Simulation summary

Task: estimate the transition-state theory on r2SCAN+rVV10 result for the reaction [C6H5N]H* + Hf(OiPr)4 → [C6H5N]Hf(OiPr)3* + iPrOH (Hf(OiPr)4 = tetraisopropoxohafnium) at a full inhibitor layer of aniline (bound by aniline → C6H6N* + ½ H2; 2.0 per nm²) on bare tungsten(110) (surface cell area 1.48 nm², p = 10 Pa) (remark: not checked against measurements; with estimated vibrations).
Answer: log10(net TOF / s⁻¹) at 150 °C, without competing reactions 4.1, log10(net TOF / s⁻¹) at 250 °C, without competing reactions 4.1 and log10(net TOF / s⁻¹) at 350 °C, without competing reactions 4.0

Task: estimate the rev-vdW-DF2 result for the H-transfer step from adsorbed C2H5 to the Ru(10-11) surface, C2H5* → CH3CH* + H*.
Answer: r(C···H) of the scissile bond in the transition structure 1.56 Å, rigid-slab imaginary frequency at the first-order saddle point, given as a positive number 797 cm^-1, net Bader charge of the adsorbate at the transition state -0.33 e and ZPE correction to the forward barrier -0.13 eV

Task: estimate the HSE06 on r2SCAN geometries result for an O atom (bonded to 1 In and 2 Ga at 1.85 to 2.10 Å) (the higher in coupling of 2 such) in am-InGaZnO4 (quenched sample no. 2, free of defects) (remark: such values missed their lab check; a learned potential made the glass).
Answer: ¹⁷O quadrupole coupling C_Q (eQV_zz/h) 5.39 MHz

Q: What does LAK on r2SCAN geometries give for an In atom (bonded to 5 O; 1.98 Å from the defect) at an O vacancy (charge +2; the missing O was bonded to 2 In and 2 Zn; nearest metals In at 2.0 Å, In at 2.2 Å, Zn at 2.7 Å, Zn at 3.2 Å and Zn at 3.7 Å) in amorphous In-Ga-Zn-O (In:Ga:Zn = 1:3:2) (remark: such values missed their lab check, which had only other elements; a learned potential made the glass)?
A: The ¹¹⁵In C_Q is -153 MHz.

Task: estimate the harmonic transition-state theory on rev-vdW-DF2 result for the reaction Mo(C6H6)2* + O* → Mo(cyclo[CCHCHCHCHCH])(C6H6)* + OH* on Mo(321) (remark: this method missed its lab check on barriers).
Answer: log10 of the site-normalized forward rate constant in s⁻¹ at unit coverages, 200 °C -4.6, log10 of the site-normalized forward rate constant in s⁻¹ at unit coverages, 300 °C -1.7, log10 of the site-normalized forward rate constant in s⁻¹ at unit coverages, 400 °C 0.3 and log10(k_rev/s⁻¹) at 300 °C, per site at unit coverages -5.5

Q: What does r2SCAN+rVV10 give for Zr(NEtMe)4 adsorbed on bare Ir(111) (associative (non-dissociative) adsorption at 0.63 nm⁻²)?
A: The adsorbate charge state from Bader charge analysis (net charge, electron gain negative) is 0.49 e and the adsorption-induced work function change is -1.56 eV.

Task: estimate the PBEsol result for structurally amorphous Ta45Al30C25 (generated by melt quenching) (remark: some light atoms bonded to each other; a learned potential made the glass).
Answer: mass density 10.8 g/cc

Q: What does LAK on r2SCAN geometries give for an O atom (bonded to 1 In and 3 Zn; 2.77 Å from the defect) at an O vacancy holding two H (charge 0; as two H on metals; the missing O was bonded to 2 In and 2 Zn; nearest metals Zn at 1.9 Å, In at 2.1 Å, In at 2.2 Å, Zn at 3.0 Å and Zn at 3.3 Å) in amorphous In-Zn oxide (In:Zn = 1:2) (remark: such values missed their lab check; a learned potential made the glass)?
A: The ¹⁷O quadrupole coupling C_Q (eQV_zz/h) is 2.20 MHz.